compound & space group & system & method & electron affinity [eV] \\
\hline
CuBiO3 & P21/c & (001) surface, 12.6 Å film & r2SCAN+D3(BJ)-ATM & 4.87 \\